| formula | symmetry | case | functional | Δz above the unrelaxed step-edge atoms [Å] | lateral distance from the unrelaxed step edge (positive towards the lower terrace) [Å] | shortest Ru-Cu interatomic distance [Å] |
|---|---|---|---|---|---|---|
| Cu | Fm-3m | solute Ru on the (100) surface, unreconstructed, with the step along [011], on the vicinal (9 -1 1) surface with terraces 11.4 Å wide, one Ru per 7.6 Å of step, with Ru in place of a step-edge Cu atom | PBEsol | -0.06 | -0.09 | 2.47 |